O bulk diffusion in Ta (bcc) was studied in r2SCAN meta-GGA (remark: this method missed its lab check), where its energy penalty for substitutional occupancy by O relative to its most stable state there equals 2.17 eV and its excess energy of O on an interstitial site over the most favorable O configuration there equals 0.00 eV.
O diffusion along the coincidence interface of Ru(0001) with Si-terminated 3C-SiC(111) (matched at 4:3 surface cells, rotated by 30°, SiC strained by 1.4% and 1.4%) was studied in DFT (PBEsol) (remark: the same calculation in r2SCAN missed its lab check; an idealized interface), where its energy penalty for substitutional occupancy by O relative to its most stable state there equals 0.63 eV and its excess energy of O on an interstitial site over the most favorable O configuration there equals 0.00 eV.